| Formula | Case | Functional | Remark | Shortest bond from adsorbate N to surface Ir [Å] | N-H bond length within the adsorbate [Å] | N-N bond length within the adsorbate [Å] |
|---|---|---|---|---|---|---|
| adsorbed NH$_{2}$NH on Ir(111) with preadsorbed NH at 3.9 per nm² | slab area 1.03 × 10⁻¹⁴ cm² per cell | rev-vdW-DF2 | the layer has a lower arrangement that the search missed; the search may have missed a lower arrangement of the layer | 2.12 | 1.03 | 1.45 |